DFT results

| Formula | Symmetry | Functional | Basal-plane ρe-ph at 300 K [micro-ohm cm] | c-axis electron-phonon resistivity at 300 K [micro-ohm cm] | λep | Electronic MFP λe (T = 300 K) [nm] |
|---|---|---|---|---|---|---|
| Ba2Ag | I4/mmm, no. 139 | DFT-r2SCAN | 42.94 | 43.15 | 0.388 | 5.406 |